First-principles data

| Crystal | System | Theory | ECN(Y) | Average bond length of Y [angstrom] | ECN(Hf) | Average bond length of Hf [angstrom] | ECN(Zr) | Average bond length of Zr [angstrom] |
|---|---|---|---|---|---|---|---|---|
| Y-substituted polar orthorhombic Hf0.5Zr0.5O2 with Y on 6.25% of cation sites and 1.56% of the O sites vacant to compensate it | (001) film, +1% biaxial strain, one Hf15Zr15Y2O63 SQS | r2SCAN+rVV10 | 6.4 | 2.266 | 6.7 | 2.138 | 6.6 | 2.148 |